Calculated properties

Calculations on substitutional P on the Te site (site 1 of 2) in Y8CuAs3Te4 (R-3m) (1 in every 8 substituted) with PET-OMAD-S+D3(BJ) (machine-learned potential) yield a substitution energy of -0.15 eV.

With PBEsol, we obtain for substitutional Si on the O site (next to 1 Ti) in barium titanium oxide (BaTiO3) (Pm) (1 in every 18 substituted) a substitution energy of 9.57 eV.

Calculations on substitutional Zn on the Fe site (site 1 of 2) in iron(III) chloride (FeCl3) (P1) (1 in every 8 substituted) with rVV10 yield a substitution energy of 0.31 eV.

With PET-OMat-S (machine-learned potential), we obtain for substitutional vanadium on the Mn site (14-fold site) in Mn3Au4 (I4/mmm) (1 in every 15 substituted) (remark: not the ground state) a substitution energy of 0.44 eV.

Calculations on substitutional Cl on the S site (site 6 of 6) in Mo3ReS6Te2 (P1) (1 in every 12 substituted) with HSE06+D3(BJ) (remark: doubtful: it includes the strain energy of another functional's geometry) yield a substitution energy of 0.93 eV.

With HSE06, we obtain for Si substituting for Ge in BaPd3Ge (Imma) (1 in 6) a substitution energy of -0.26 eV.

Calculations on substitutional Cl on the S site in CuIn3P2S2 (P-4m2) (1 in every 8 substituted) with r2SCAN+rVV10 yield a substitution energy of 0.77 eV.

With HSE06, we obtain for substitutional Si on the C site in Ti3CN2 (P21/m) (1 in every 4 substituted) a substitution energy of 4.86 eV.

With PBEsol+D3, we obtain for O substituting for N (next to 1 Al and 3 Ga) in InGa3Al2N6 (P31m) (1 in 18) (remark: doubtful: it includes the strain energy of another functional's geometry) a substitution energy of -0.51 eV.

With SevenNet-l3i5 (machine-learned potential), we obtain for substitutional Zn on the Al site (site 2 of 2) in TaCo4Al3 (I4/mmm) (1 in every 12 substituted) a substitution energy of 1.05 eV.

Calculations on Nb substituting for Zr (next to 3 Ir and 4 P) in Zr2IrP (P-1) (1 in 16) with PBEsol yield a substitution energy of 0.94 eV.

With PET-OMat-S (machine-learned potential), we obtain for substitutional Br on the S site (next to 3 Mo) in WMoS2Te2 (R3m) (1 in every 8 substituted) (remark: doubtful: it includes the strain energy of another functional's geometry) a substitution energy of 0.74 eV.